- a-InGaZnO4 (cooling rate 3 K/ps), In atom (with a share of the trapped electrons; neighbours O at 2.09, 2.18, 2.23 and 2.28 Å; nearest metal Zn at 2.81 Å; 1.86 Å from the defect) at an O vacancy (charge 0; the missing O was bonded to 2 In and 1 Zn; nearest metals Zn at 1.6 Å, In at 1.9 Å, In at 1.9 Å, Ga at 3.3 Å and Zn at 3.6 Å): r2SCAN (remark: such values missed their lab check, which had only other elements; a learned potential made the glass) QCC C_Q for In-115 129 MHz, asymmetry parameter η of the electric field gradient tensor 0.79
- cubic scandium oxide (Ia-3), complex of substitutional N on the O site and a vacant O site (N_O–Va_O), charge -1, atom: O with 4 Sc at 2.06 to 2.17 Å, 2.8 Å from the defect: HSE06 ΔSCF on r2SCAN geometries (remark: such values missed their lab check) O 1s binding energy shift with respect to the pristine bulk -0.43 eV
- MoCl5/monolayer MoS2, freestanding, adsorbed as the whole molecule, 0.72 per square nanometre: r2SCAN+rVV10 (remark: not checked against measurements) E_ad (negative values indicate attraction to the surface) -0.49 eV
- initially adsorbate-free p(2×2) asymmetric-dimer Si(100) slab with F added at an areal density of 13.5 nm⁻², one impact of a neutral 25 eV Ar atom, incident along the normal, aimed at a point 0.1 Å from the middle of the widest gap between the top atoms, on a line that passes 1.44 Å from F 0.5 Å below the top and 0.89 Å from Si 3.5 Å below the top, slab at 0 K: RPBE on r2SCAN geometries (remark: not checked against measurements; a longer run might end differently; one trajectory, not a mean) ΔE from the pre-impact slab and free projectile to the relaxed slab and everything that left it, at rest 1.15 eV